DFT results

Calculations on a dilute Te solute in antiperovskite Sc3InN (Pm-3m) with DFT (r2SCAN) (remark: it replaces In; with a chemical potential of -1.95 eV for the replaced atom) yield an impurity solution energy relative to its pure element of -1.29 eV. Calculations on a dilute Cr solute in RuB2 (Pmmn) with DFT (r2SCAN) (remark: it replaces Ru; with a chemical potential of -0.94 eV for the replaced atom) yield an impurity solution energy relative to its pure element of -1.14 eV.